According to B3LYP-D4/C-PCM with no outer waters, aqueous [Cd(SO4)2(H2O)4]²⁻ (octahedral, singlet, ligand bound by 2 sulfuryl O; ligand, in any protonation state: sulfate) has a highest harmonic wavenumber of 3806 cm-1.
According to B3LYP-D4/C-PCM with no outer waters, [Ga(C6H15NO3)(H2O)5]³⁺ in aqueous solution (octahedral, singlet, ligand bound by 1 alcohol O, protonated at alcohol O ×2 and amine N; ligand, in any protonation state: triethanolamine) has a highest harmonic wavenumber of 3797 cm-1.
According to B3LYP-D4/C-PCM with no outer waters, [TiF2(OH)(H2O)3]⁰(aq) (octahedral, doublet) has a highest harmonic wavenumber of 3838 cm-1.
According to B3LYP-D4/C-PCM with no outer waters, [Hf(C2H4NO2)2(OH)4]2− in water (pentagonal bipyramidal, singlet, ligand bound by 2 amine N and 1 carboxyl O; ligand, in any protonation state: glycinate) has a highest harmonic wavenumber of 3847 cm-1.
According to B3LYP-D4/C-PCM with no outer waters, [Sn(C2O4)2]2− in water (distorted seesaw, singlet, ligand bound by 4 carboxyl O; ligand, in any protonation state: oxalate) has a highest harmonic wavenumber of 1680 cm-1.
At the B3LYP-D4/C-PCM with no outer waters level, [Pb(C3H2O4)(OH)(H2O)2]⁻ in aqueous solution (distorted seesaw, singlet, ligand bound by 1 carboxyl O; ligand, in any protonation state: malonate) shows a highest harmonic wavenumber of 3806 cm-1.
According to B3LYP-D4/C-PCM with no outer waters, [Ce(C10H12N2O8)(OH)]2− in water (roughly pentagonal bipyramidal, doublet, ligand bound by 2 amine N and 4 carboxyl O; ligand, in any protonation state: ethylenediaminetetraacetate) has a highest harmonic wavenumber of 3831 cm-1.
According to B3LYP-D4/C-PCM with no outer waters, aqueous [Ce(C3H2O4)3(H2O)2]³⁻ (distorted square antiprismatic, doublet, ligand bound by 6 carboxyl O; ligand, in any protonation state: malonate) has a highest harmonic wavenumber of 3838 cm-1.
At the B3LYP-D4/C-PCM with no outer waters level, [Hf(C2H3O2)2(OH)4]2− in water (distorted pentagonal bipyramidal, singlet, ligand bound by 3 carboxyl O; ligand, in any protonation state: acetate) shows a highest harmonic wavenumber of 3847 cm-1.
According to B3LYP-D4/C-PCM with no outer waters, [Bi(C2O4)(OH)(H2O)3]⁰(aq) (pentagonal pyramidal, singlet, ligand bound by 2 carboxyl O; ligand, in any protonation state: oxalate) has a highest harmonic wavenumber of 3830 cm-1.
According to B3LYP-D4/C-PCM with no outer waters, the dication [Ce(C5H7O2)(OH)(H2O)6]²⁺ in water (tricapped trigonal prismatic, singlet, ligand bound by 2 carbonyl O; ligand, in any protonation state: acetylacetonate) has a highest harmonic wavenumber of 3836 cm-1.
At the B3LYP-D4/C-PCM with no outer waters level, the dication [Mn(C2H3O2)(H2O)5]²⁺ in water (octahedral, quintet, ligand bound by 1 carboxyl O; ligand, in any protonation state: acetate) shows a highest harmonic wavenumber of 3820 cm-1.